Calculated properties

With PBE0-D3(BJ) on a saddle from the learned potential OrbMol-v2, we obtain for the gas-phase ligand exchange MoH(O)2Cl + AlH3 → MoH2(O)2 + AlH2Cl (remark: not checked against measurements; DFT didn't confirm this saddle) a transition-state electronic energy relative to the separated reactants (singlet path, step 2 of 2) of -126.8 kJ/mol. Calculations on the gas-phase abstraction SiH(N(CH3)2)3 + O → Si(N(CH3)2)3 + OH with r²SCAN-D4 on a saddle from the learned potential OrbMol-v2 (remark: not checked against measurements; DFT didn't confirm this saddle) yield a transition-state electronic energy relative to the separated reactants (triplet path) of -54.0 kJ/mol. With ωB97M-V on a saddle from the learned potential OrbMol-v2, we obtain for the gas-phase addition OsO4 + BCl3 → OsO3(BCl2O)Cl (remark: not checked against measurements; DFT didn't confirm this saddle) a transition-state electronic energy relative to the separated reactants (singlet path, step 2 of 2) of 51.1 kJ/mol. With PBE0-D3(BJ) on a saddle from the learned potential OrbMol-v2, we obtain for the gas-phase formation of Ta(NH$_{2}$)$_{4}$Br and HBr from Ta(NH$_{2}$)$_{3}$Br$_{2}$ and NH$_{3}$ by protonolysis (remark: not checked against measurements; DFT didn't confirm this saddle) a transition-state electronic energy relative to the separated reactants (singlet path) of 34.4 kJ/mol. Calculations on the gas-phase oxidative addition of SiH$_{2}$Cl$_{2}$ to NiCl$_{2}$ to form Ni(SiH$_{2}$Cl)Cl$_{3}$ with PW6B95-D3(BJ) on a saddle from the learned potential OrbMol-v2 (remark: not checked against measurements; DFT didn't confirm this saddle) yield a transition-state electronic energy relative to the separated reactants (triplet path) of 183.9 kJ/mol and a transition-state electronic energy relative to the separated reactants (quintet path) of 406.6 kJ/mol. With PBE0-D3(BJ) on a saddle from the learned potential OrbMol-v2, we obtain for the gas-phase ligand exchange Al(C2H5)F2 + Zn(C2H5)2 → Al(C2H5)2F + Zn(C2H5)F (remark: not checked against measurements; DFT didn't confirm this saddle) a transition-state electronic energy relative to the separated reactants (singlet path, step 1 of 2) of -14.6 kJ/mol. Calculations on the gas-phase silylation NbCp(CO)4 + SiH4 → Nb(SiH3)(CO)4 + CpH with r²SCAN-D4 on a saddle from the learned potential OrbMol-v2 (remark: not checked against measurements; DFT didn't confirm this saddle) yield a transition-state electronic energy relative to the separated reactants (singlet path) of 292.6 kJ/mol. Calculations on the gas-phase ligand exchange Sc(acac)3 + AlH3 → ScH(acac)2 + AlH2(acac) (acac: acetylacetonate) with ωB97M-V on a saddle from the learned potential OrbMol-v2 (remark: not checked against measurements; DFT didn't confirm this saddle) yield a transition-state electronic energy relative to the separated reactants (singlet path) of -32.1 kJ/mol. Calculations on the gas-phase formation of Ir(CH$_{3}$S)F$_{5}$ and HF from IrF$_{6}$ and CH$_{3}$SH by protonolysis with PW6B95-D3(BJ) on a saddle from the learned potential OrbMol-v2 (remark: not checked against measurements; DFT didn't confirm this saddle; strong spin-orbit coupling is left out) yield a transition-state electronic energy relative to the separated reactants (quartet path, step 1 of 2) of -58.3 kJ/mol. With ωB97M-V on a saddle from the learned potential OrbMol-v2, we obtain for the gas-phase formation of PtF$_{2}$(CO)$_{2}$ and CH$_{4}$ from Pt(CH$_{3}$)F(CO)$_{2}$ and HF by protonolysis (remark: not checked against measurements; DFT didn't confirm this saddle) a transition-state electronic energy relative to the separated reactants (singlet path) of 180.1 kJ/mol. Calculations on the gas-phase ligand exchange RhF6 + Ga(CH3)3 → Rh(CH3)F5 + Ga(CH3)2F with PW6B95-D3(BJ) on a saddle from the learned potential OrbMol-v2 (remark: not checked against measurements; DFT didn't confirm this saddle) yield a transition-state electronic energy relative to the separated reactants (quartet path, step 2 of 2) of -258.1 kJ/mol. Calculations on the gas-phase oxidative addition Rh(EtCp) + GeH4 → RhH(EtCp)(GeH3) with PBE0-D3(BJ) on a saddle from the learned potential OrbMol-v2 (remark: not checked against measurements; DFT didn't confirm this saddle) yield a transition-state electronic energy relative to the separated reactants (triplet path, step 2 of 2) of -113.3 kJ/mol. Calculations on the gas-phase oxidative addition Pt(CH3)2(CO) + HI → PtH(CH3)2I(CO) with PW6B95-D3(BJ) on a saddle from the learned potential OrbMol-v2 (remark: not checked against measurements; DFT didn't confirm this saddle) yield a transition-state electronic energy relative to the separated reactants (singlet path, step 2 of 2) of -63.0 kJ/mol. Calculations on Ta(CH$_{3}$)$_{3}$Cl$_{2}$ + Si$_{2}$H$_{6}$ → Ta(SiH$_{3}$)(CH$_{3}$)$_{2}$Cl$_{2}$ + SiH$_{3}$CH$_{3}$ (silylation, gas phase) with PBE0-D3(BJ) on a saddle from the learned potential OrbMol-v2 (remark: not checked against measurements; DFT didn't confirm this saddle) yield a transition-state electronic energy relative to the separated reactants (singlet path) of 116.0 kJ/mol. Calculations on the gas-phase oxidative addition Ir(EtCp)(CO) + NH3 → IrH(EtCp)(NH2)(CO) with PW6B95-D3(BJ) on a saddle from the learned potential OrbMol-v2 (remark: not checked against measurements; DFT didn't confirm this saddle; strong spin-orbit coupling is left out) yield a transition-state electronic energy relative to the separated reactants (triplet path) of 151.5 kJ/mol. With ωB97M-V on a saddle from the learned potential OrbMol-v2, we obtain for the gas-phase ligand exchange Ti(N(CH3)2)2Cl2 + AlH3 → TiH(N(CH3)2)2Cl + AlH2Cl (remark: not checked against measurements; DFT didn't confirm this saddle) a transition-state electronic energy relative to the separated reactants (singlet path, step 1 of 2) of -71.5 kJ/mol. With PBE0-D3(BJ) on a saddle from the learned potential OrbMol-v2, we obtain for the gas-phase insertion IrH(CO)4 + SiF2 → Ir(SiHF2)(CO)4 (remark: not checked against measurements; DFT didn't confirm this saddle) a transition-state electronic energy relative to the separated reactants (singlet path) of 148.2 kJ/mol. With ωB97M-V on a saddle from the learned potential OrbMol-v2, we obtain for the gas-phase oxidative addition Ru(tmm)(CO)2 + Cl2 → Ru(tmm)Cl2(CO)2 (tmm: trimethylenemethane) (remark: not checked against measurements; DFT didn't confirm this saddle) a transition-state electronic energy relative to the separated reactants (singlet path) of 16.7 kJ/mol. With ωB97M-V on a saddle from the learned potential OrbMol-v2, we obtain for the gas-phase reaction Ru(C2H5)Cp(CO)2 + HOSiH2OSiH2OH → Ru(OSiH2OSiH2OH)Cp(CO)2 + C2H6 (path: proton relay through the neighboring OH; second reactant: a molecular model of a pair of neighbouring silanols; surface modeled: silica) (remark: not checked against measurements; DFT didn't confirm this saddle; the direct proton transfer may be lower) a transition-state electronic energy relative to the separated reactants (singlet path, step 2 of 2) of 131.2 kJ/mol. With PBE0-D3(BJ) on a saddle from the learned potential OrbMol-v2, we obtain for the gas-phase protolysis WH2Cp2 + HBr → WH2CpBr + CpH (remark: not checked against measurements; DFT didn't confirm this saddle) a transition-state electronic energy relative to the separated reactants (singlet path) of 112.6 kJ/mol. With r²SCAN-D4 on a saddle from the learned potential OrbMol-v2, we obtain for the gas-phase ligand exchange PtF6 + In(CH3)3 → Pt(CH3)F5 + In(CH3)2F (remark: not checked against measurements; DFT didn't confirm this saddle; strong spin-orbit coupling is left out) a transition-state electronic energy relative to the separated reactants (triplet path, step 1 of 2) of -277.5 kJ/mol. Calculations on the gas-phase insertion pathway from Ta(CH$_{3}$)$_{3}$Cl$_{2}$ + SiCl$_{2}$ to Ta(SiCl$_{2}$CH$_{3}$)(CH$_{3}$)$_{2}$Cl$_{2}$ with ωB97M-V on a saddle from the learned potential OrbMol-v2 (remark: not checked against measurements; DFT didn't confirm this saddle) yield a transition-state electronic energy relative to the separated reactants (singlet path) of -14.0 kJ/mol.